r²SCAN run on tetragonal Ti3Si (No. 86), metal: Zn, role: anode finished: mean voltage with Zn down to 0.05 V = 0.22 V, capacity for Zn down to 0.05 V = 833 mAh/g, change of volume with Zn down to 0.05 V = 53 %